Simulation summary

| compound | symmetry | system | theory | remark | result | measured |
|---|---|---|---|---|---|---|
| LaScTa2O8 | C222 | - | LAK | doubtful | mean electron effective mass 0.52 electron masses | - |
| intermetallic Ni₂AuSn (001) surface | Cmcm | thickness t = 6.4 Å | GGA-PBEsol | - | mean distance to the nearest neighbour 2.582 Å; distance between the film's outermost nuclei 4.638 Å; shortest distance between two atoms 2.501 Å | - |
| AlInGa₂O₆ (aluminum indium gallium oxide) | R3 | - | PBEsol+D3(BJ) | - | hole mass (harmonic mean over directions) 1.600 m_e | - |
| B1 AlN (110) surface | - | thickness t = 8.6 Å | HSEsol | - | ionization potential 5.40 eV | AlN (P63mc): ionisation energy 9.5 eV (air-exposed epitaxial film, unchanged after sputter and anneal, synchrotron ARUPS) |
| MoSSe | P3m1 | two-dimensional (2D) nanosheet, 5 ML | r2SCAN+D3(BJ) | doubtful | ionization potential 3.83 eV | - |
| Cd₂P₃I (001) surface | C2/c | thickness t = 14.7 Å | PBE+D3(BJ) | doubtful: it includes the strain energy of another functional's geometry | surface energy 0.92 J/m² | - |
| Bi₂Te₃ (bismuth telluride) | R-3m | - | PBE+D3(BJ) | doubtful: the gap is so narrow that the bands may be inverted | hole mass (harmonic mean over directions) 0.062 m_e | hole mass 0.2 m_e (300 K) |
| AuAg3 | - | (0001) film, about 10 Å thick, with Mg for the outermost Ag | GGA-PBE | - | work function 4.15 eV | - |
| CsMnP (cesium manganese phosphide) | P4/nmm | (100) facet, thickness t = 9.5 Å | GGA-PBEsol | - | surface energy 0.58 J/m² | - |
| m-HfO₂ | - | tantalum incorporated on the hafnium sublattice (Ta_Hf), doped with 25% tantalum | GGA-PBE | - | net spin moment of the cell 0.957 μB | - |
| zinc-blende HgSe (110) surface | F-43m | thickness t = 8.8 Å | r2SCAN+D3(BJ) | - | ionization potential 5.49 eV | HgSe (F-43m): ionisation energy 5.8 eV (photoelectric threshold) |
| HfZrO₄ (hafnium zirconium oxide) | Pmmn | - | PBE0@PBE | - | calculated band gap 6.95 eV | - |
| 2H-SiC (10-10) surface | - | slab thickness 16.1 Å, H-passivated | GGA-PBEsol | - | calculated band gap 2.39 eV | bulk SiC (2H, P63mc): band gap 3.2 eV |
| Ta₄SeS | P4mm | tellurium incorporated on the sulfur sublattice (Te_S), substituted fraction x = 1/4 | optB88-vdW | doubtful: it includes the strain energy of another functional's geometry | substitution energy 1.67 eV | - |
| intermetallic MnFe₂Ni₃ | P2/m | - | MEAM (force field) | - | shear modulus (Hill average) 38.71 GPa; Young's modulus (Hill average) 108.0 GPa; Poisson's ratio (Hill average) 0.395; longitudinal speed of sound in a polycrystal 5.219 km/s; transverse speed of sound in a polycrystal 2.173 km/s; elastic Debye temperature 323.6 K | - |
| HfTiSi2 | Pmc21 | (010) surface, 10.2 Å film | SevenNet-0 (machine-learned potential) | - | surface energy 2.12 J/m² | - |
| ScInN₂ (scandium indium nitride) | C2/m | neutral scandium vacancy (V_Sc) (site 2 of 2), supercell of 24 atoms | GGA-PBEsol | doubtful | net spin moment of the cell 0.257 μB; largest spin moment on one atom 0.031 μB | - |
| LiBC5 | Amm2 | (010) surface, 3.8 Å film | GGA-PBE | - | work function 5.68 eV | - |
| cotunnite-type ZrO₂ | - | - | GGA-PBEsol | - | formation energy -3.48 eV per atom | ZrO2 (baddeleyite, P21/c): formation enthalpy -258.2 kcal/mol |
| GeSi₃C₃Sn | Pm | - | PET-OMAD-S (machine-learned potential) | - | formation energy 0.27 eV per atom | - |
| Sn2S3Se | Ima2 | - | GGA-PBE | - | formation energy -0.35 eV per atom | - |
| MgAl₂TiO₆ (magnesium aluminum titanium oxide) | P-3m1 | neutral oxygen vacancy (V_O) (next to 1 Al), 40-atom simulation cell, with respect to the elemental phases | GGA-PBEsol | - | formation energy 5.38 eV | - |
| beta-Si₃N₄ (0001) surface | P6₃/m | thickness t = 4.4 Å | HSE06@PBE | - | calculated band gap 2.60 eV | bulk Si3N4 (amorphous): band gap 5.0 eV (stoichiometric) |
| Fe₂AsI | - | tellurium incorporated on the arsenic sublattice (Te_As) in a sheet, doped with 11.1% tellurium | GGA-PBE | - | density of states within about 0.4 eV of the Fermi level 0.712 states/eV per atom; spin polarisation near the Fermi level -9.78 %; net spin moment of the cell 47.54 μB; largest spin moment on one atom 2.621 μB | - |